Computed values

[HSE06] CdSiPBi (I2₁2₁2₁): atomic volume = 27 A^3/atom
[HSE06] NiNb2O6 (C2/m): formation enthalpy = -2.4 eV/atom